First-principles data

At the DFT-r2SCAN level, an As dangling bond (backed by three Ga) with added H near the interface of HfO2 on GaAs(110) (1.1 Å into the GaAs from interface 2, the lower (110) face of GaAs against HfO2) (remark: one site in one model; one charge is only metastable; a lower structure may be missing; the passivant doesn't stay bonded at the defect; the defect moves or rebonds away from this site; a nearby site is lower; a lower state of another sort isn't counted; includes a wider rearrangement of the stack; its depth differs with its charge; the same calculation in HSE06 missed its lab check) shows an ε(-1/-2) − E_VBM, GaAs of 1.06 eV.
According to DFT-r2SCAN, substitutional P on the As site at a perfect screw dislocation in GaAs (F4̄3m, no. 216) (Burgers vector 1/2⟨110⟩, line along ⟨110⟩, core structure: glide set, reconstructed with a double period, one defect per 16.0 Å of line) has a dNN(P), bulk, q = 0 of 2.39 Å, a Lowdin charge of P, bulk defect in charge state 0 of -0.07 e and a bulk defect relaxation volume (q = 0) of -5.4 Å³.
According to HSE06-D3(BJ)//r2SCAN+rVV10, the reaction Se (adatom) + Si (top layer) → Se (top layer) + Si (adatom) (an adatom's exchange into the top layer) on clean Si0.5Ge0.5(001)-2×1, strained to the lattice of Si (−2.0%) (2.36 nm² cell) (remark: not checked against measurements; one random arrangement of the alloy) has an activation energy Ea of 1.71 eV and an Ea,rev of 1.27 eV.
At the r2SCAN-D4//ωB97X-D3(BJ) level, the reactant-side complex (gas-phase oxidative addition, CoCl₂ + CH₄ → CoH(CH₃)Cl₂) (quartet spin state) (remark: not checked against measurements) shows a H(298 K) − ΣH(free reactants, 298 K) of -7.9 kJ mol⁻¹.
According to HSE06-D3(BJ)//r2SCAN+rVV10, the etch step (*Ge)SiH2F → *GeH + SiHF(g) (SiHF leaving) on Ge(111), with one H on each top Ge atom (1.25 nm² cell) (remark: its k-points omit Γ, so the gap may be too wide) has a calculated band gap of the thin slab before the reaction step, including surface states of 1.82 eV, a pre-reaction highest occupied energy level of the slab with respect to vacuum of -4.97 eV, a pre-reaction lowest unoccupied energy level of the slab with respect to vacuum of -3.15 eV, a calculated electronic band gap of the thin slab model at the end of the step, including surface states, with any evolved gas removed of 1.82 eV, a highest occupied eigenvalue of the reacted slab, referenced to the vacuum level, with no gas-phase products present of -4.87 eV and a slab LUMO energy vs. vacuum after reaction, with any gas-phase product removed of -3.05 eV.
At the RPBE//rev-vdW-DF2 level, Si₂H₆ on Si-terminated NbSi₂(101̄2) with a preadsorbed N(CH₃)₂ density of 3.9 × 10¹⁴ cm⁻² (surface cell area 1.53 nm²) (remark: a rough estimate, and no saddle) shows a penetration barrier through the adlayer, relative to the gas-phase molecule of 1.28 eV.
According to HISS, Al on Si's site next to Pt on Si's site in diamond cubic Si (Fd-3m) (net spin 0 μB at charge +1 and 1 μB at charge 0) (remark: from an extrapolated curve; such barriers missed their lab check, and real ones can be far lower) has a classical thermal barrier for electron capture from the 1D configuration-coordinate model, starting charge state +1 of 1.15 eV and a hole capture barrier Eb (classical, CCD, initial charge state q = 0) of 0.17 eV.
According to DFT-HSE06, a near-interface O vacancy complexed with 2 H atoms at HfO₂/Si(001) (6.5 Å inside the amorphous HfO₂ layer from interface 1, the top (001) Si face) (remark: one site in one model; shallow levels aren't counted) has a stable charge state at the Si VBM of 2 e and a stable charge state with the Fermi level at the conduction band minimum of Si of 0.00 e.
At the optB86b-vdW on r2SCAN geometries level, Co replacing Rh in AlRh (Pm3̄m, no. 221) (chemical potentials bounded by the elemental phases or spontaneous vacancy formation, competing compounds not considered) (remark: not checked against measurements) shows a solution energy of Co under Rh-rich conditions, relative to bulk Co of 0.99 eV and a solution energy of Co under Al-rich conditions, relative to bulk Co of -0.74 eV.
At the r2SCAN+rVV10 on rev-vdW-DF2 geometries level, an ordered monolayer of the carboxylic acid C5H10O2 (R-COOH → RCOO* + H*, R = butyl, H* on a surface anion) on bare monoclinic ZrO2(001) (3.73 molecules per nm², 1 per cell) (remark: this kind of calculation missed its lab check; such changes were mostly too negative; the surface may rebuild to a lower form; includes a rearrangement of the surface) shows a ΔΦ (vacuum level shift, no band bending) of -1.55 eV.
At the G0W0@ωB97X-D3(BJ)//ωB97X-D3(BJ) level, gaseous IrCp(chd) (name: (1,3-cyclohexadiene)(cyclopentadienyl)iridium) (remark: not checked against measurements) shows a vertical ionization energy from occupied level 7 (counted from the HOMO, degenerate levels as one) of 11.7 eV, a vertical ionization energy from occupied level 8 (counted from the HOMO, degenerate levels as one) of 12.4 eV, a vertical ionization energy from occupied level 9 (counted from the HOMO, degenerate levels as one) of 13.3 eV, a vertical ionization energy from occupied level 10 (counted from the HOMO, degenerate levels as one) of 13.6 eV, a vertical ionization energy from occupied level 11 (counted from the HOMO, degenerate levels as one) of 14.1 eV and a vertical ionization energy from occupied level 12 (counted from the HOMO, degenerate levels as one) of 14.5 eV.
According to r2SCAN on r2SCAN+rVV10 geometries, the reaction Si-O + H2 → Si-H + H-O of one molecule with one Si-O bond in amorphous-phase ZrSiO₄ (for one 1.59 Å Si–O bond chosen for a low-energy transition state, attacked Si bonded to 4 O, leaving O bonded to 1 Si and 1 Zr with a bond angle of 126°) (remark: barely checked against measurements; a learned potential made the glass; other bonds change too; probably about 0.2 eV too low, to judge by coupled cluster on molecules; the search is unsure in glasses with a metal; the highest of 2 saddles; the attacked bond doesn't fully break) has a transition-state energy relative to the gas-phase molecule and pristine glass of 1.55 eV and an activation energy Ea from the lowest-energy pre-reaction state at the bond of 1.38 eV.
According to harmonic transition-state theory on optB88-vdW//rev-vdW-DF2, the reaction SiH₂CH₃* → CH₃* + SiH₂* on Mo/Si-terminated tetragonal MoSi₂(110) (remark: the same calculation in rev-vdW-DF2 missed its lab check on barriers) has a log₁₀ of the forward rate constant kf (s⁻¹) at 200 °C of 0.9, a log₁₀ of the forward rate constant kf (s⁻¹) at 300 °C of 3.0, a log₁₀ of the forward rate constant kf (s⁻¹) at 400 °C of 4.5 and a lg(k_rev/s⁻¹) at 300 °C, site-normalised, unit coverages of 5.7.
According to PBEsol on HSE06 geometries, an O vacancy with added Cl (charge +1; 1.5 Å into the amorphous InGaZnO4 from the interface; nearest its centre are Cl at 0.0 Å, In at 2.6 Å and In at 2.6 Å) in a stack of non-crystalline SiO₂ layer over a non-crystalline InGaZnO₄ underlayer (remark: atoms' shifts narrowly missed their lab check; one small model of the interface) has a change in In 3d binding energy on introducing the defect (initial-state model, single atom, lower in value of 2 kinds of site 2.6 Å from the defect centre) of 0.77 eV, an initial-state ΔBE(In 3d) due to the defect (single atom, higher ΔBE of 2 site types 2.6 Å from defect center) of 0.84 eV, a defect-induced initial-state ΔEB(In 3d) for one atom at a distance of 2.7 Å from the defect center of 0.44 eV, a defect-induced initial-state ΔEB(O 1s) for one atom at a distance of 2.8 Å from the defect center of 0.80 eV, a defect-induced initial-state ΔEB(Zn 2p) for one atom at a distance of 2.9 Å from the defect center of 0.23 eV and a change in O 1s binding energy on introducing the defect (initial-state model, single atom, lower in value of 2 kinds of site 3.0 Å from the defect centre) of 0.26 eV.
According to optB88-vdW//rev-vdW-DF2, the decomposition of SiH₃CH₃* to SiH₂CH₃* + H* over silicon-terminated tetragonal WSi₂(112) with preadsorbed chlorine (8.0 atoms/nm²) (surface cell area 1.24 nm²) (remark: the same calculation in rev-vdW-DF2 missed its lab check on clean surfaces' barriers; the layer has a lower arrangement that the search missed; the surface itself rearranges; counts from the reactant's rearranged layer; the top may be too high, as its layer is in a higher form than the reactant's; may include a further rebuilding of the surface; it binds differently on the clean surface) has a ΔΔE_TS (covered − clean, each vs. gas phase) of 1.48 eV.
According to optB86b-vdW, a bilayer of PtSSe (S-Pt-Se from the bottom) in AbC CaB stacking (atomic planes listed from the bottom, A/B/C for anions and a/b/c for cations) (remark: not checked against measurements) has a change in electrostatic potential from the bottom vacuum to the top vacuum of 1301.6 mV.
At the optB88-vdW//rev-vdW-DF2 level, the reaction ScCp3* → ScCp2* + (Cp)* on Al/Sc-terminated Al3Sc(111) precovered with 6.9 CH3 per nm² (surface cell area 2.03 nm²) (remark: the same calculation in rev-vdW-DF2 missed its lab check on clean surfaces' barriers; the surface itself rearranges; the layer rearranges into a higher form than its reference, and a lower one may exist; any barrier to entering the layer is left out; only an estimate, as no saddle converged) shows a transition-state energy relative to the gas-phase reactant of -0.14 eV.
According to DD-r2SCAN + one-dimensional multiphonon theory with HSE06 coupling, W on Hf's site in HfO2 (Pca21) (net spin 1 μB at charge -3 and 0 μB at charge -4) (remark: the repulsion is overstated; such values missed their lab check badly, and real capture can be far faster) has a direct NMP electron capture cross section, 300 K, charge state -3 of 1.3e-19 cm².
At the HSE06 on r2SCAN geometries level, a Ga atom (neighbours O at 1.81, 1.84 and 1.87 Å; H at 1.57 Å; nearest metal Ga at 2.94 Å; 1.57 Å from the defect) at interstitial H (charge -1; as H on metal; nearest metals Ga at 1.6 Å, Ga at 2.3 Å, Ga at 2.4 Å, Ga at 2.9 Å and In at 3.2 Å) in amorphous In-Ga-O with In:Ga = 1:5 (remark: such values missed their lab check; a learned potential made the glass; usually not the lowest form at this charge) shows a nuclear quadrupole coupling constant C_Q of ⁷¹Ga of -15.9 MHz and an electric-field-gradient (EFG) asymmetry η of 0.34.
At the ωB97M-V/C-PCM//B3LYP-D4 with no outer waters level, the solution-phase equilibrium C₆H₁₂NO₄⁻ + [Zn(H₂O)₆]²⁺ ⇌ [Zn(C₆H₁₂NO₄)(H₂O)₂]⁺ + 4 H₂O (solvent: water) (ligand, in any protonation state: bicinate) (remark: the same calculation in ωB97M-V/SMD missed its lab check) shows a decadic logarithm of the complexation constant at 25 °C of 18.9.
At the HSE06-D3(BJ)//r2SCAN+rVV10 with a ωB97M-V cluster correction level, the reaction N-H* + BF3 → N-BF2* + HF (first ligand exchange) on (0001)-oriented beta-Si₃N₄ with surface concentrations of 6.0 NH₂/nm2 and 6.0 NH/nm2 (1.50 nm² supercell) (remark: not checked against measurements) shows an energy change on reactant adsorption (adsorbed minus separated) of -1.41 eV, a ΔE from infinitely separated reactants to infinitely separated products of 0.02 eV, an E(adsorbed products before desorption) − E(separated reactants) of -0.18 eV and an energy required to desorb the gaseous product of 0.19 eV.
According to RPBE, a 5-atom Zn cluster on Mo(110) (unreacted with the surface) (remark: the same calculation in r2SCAN+rVV10 missed its lab check) has a flat-lying to heaped or upright conversion energy of 0.78 eV.
At the LAK on r2SCAN geometries level, a Ga atom (neighbours O at 1.87, 1.87 and 1.93 Å; H at 1.54 Å; nearest metal In at 2.93 Å; 1.54 Å from the defect) at an O vacancy holding one H (charge 0; as H on metal; the missing O was bonded to 2 In and 1 Ga; nearest metals In at 2.0 Å, Ga at 2.2 Å, Ga at 2.9 Å, In at 3.3 Å and In at 3.6 Å) in amorphous In-Ga-O with In:Ga = 3:1 (remark: not checked against measurements; a learned potential made the glass; it may ionize in a larger cell; the isotropic part lacks core polarization; this form is never the stable one in HSE06) shows a Fermi contact term of the ⁶⁹Ga nucleus of 167 MHz, a smallest-magnitude principal value of the ⁶⁹Ga hyperfine tensor of 158 MHz, a principal ⁶⁹Ga HFCC (middle in magnitude) of 159 MHz and a principal ⁶⁹Ga hyperfine coupling constant of largest magnitude of 182 MHz.
At the r2SCAN+rVV10 level, orthorhombic Hf₀.₅Zr₀.₅O₂ (space group Pbca, antipolar) (epitaxially strained to the (101) plane of the polar phase at -3% biaxial strain, in its own lowest-energy orientation, single Hf₁₆Zr₁₆O₆₄ SQS) shows an average AIM (Bader) charge of Hf of 2.72 e, an average AIM (Bader) charge of Zr of 2.68 e and an average AIM (Bader) charge of O of -1.35 e.